Calculated properties

Calculations on the BaTe (100) (Fm-3m)/La2O3 (0001) (P-3m1) heterojunction with r²SCAN+rVV10 with HSE06 band edges yield a ΔEv (BaTe relative to La2O3) of 1.97 eV and a ΔEc (BaTe relative to La2O3) of -1.26 eV.
Calculations on the LiH (100) (Fm-3m)/BaTiO3 (100) (P4mm) heterojunction with r²SCAN+rVV10 with HSE06 band edges yield a ΔEv (LiH relative to BaTiO3) of 1.82 eV and a ΔEc (LiH relative to BaTiO3) of 2.50 eV.
With r²SCAN+rVV10 with HSE06 band edges, we obtain for F-43m BP(110) on I-42m Ag2ZnSnS4(001) a ΔEv (BP relative to Ag2ZnSnS4) of -0.689 eV and a ΔEc (BP relative to Ag2ZnSnS4) of -0.0636 eV.
With r²SCAN+rVV10 with HSE06 band edges, we obtain for I-42d CuInSe2(101) on P63/mmc InGaO3(0001) a ΔEv (CuInSe2 relative to InGaO3) of 2.69 eV and a ΔEc (CuInSe2 relative to InGaO3) of 0.133 eV.